Simulation summary

Formula & Space group & Case & Method & Remark & Result \\
\hline
Ti2CN & No. 141 & vacancy-assisted lithium migration, ordered alloy, substitutional on the Ti site, paired with a Ti vacancy & r2SCAN meta-GGA & - & Bader charge of Li (at the transition state) 0.86 e; magnetic moment of Li (at the transition state) 0 μB; relaxation volume (at the transition state) 3.1 Å³; shortest Li-N distance (at the transition state) 2.03 Å; shortest Li-C distance (at the transition state) 2.04 Å; shortest Li-Ti distance (at the transition state) 2.45 Å \\
molybdenum hemicarbide & No. 60 & interstitial lithium & r2SCAN meta-GGA & - & Bader charge of Li 0.76 e; magnetic moment of Li 0 μB; relaxation volume 7.5 Å³; shortest Li-C distance 2.24 Å; shortest Li-Mo distance 2.28 Å \\
β-gallium sesquioxide & - & complex of gallium-site lithium and a vacant oxygen site, charge -2, on the O site with 3 Ga at 1.84 to 1.94 Å and the Ga site with 6 O at 1.94 to 2.07 Å, atom: Li with 5 O at 1.95 to 2.22 Å, part of the defect & r2SCAN meta-GGA & the vacancy's electrons may be shared out unevenly & Bader charge of Li (ground state) 0.86 e \\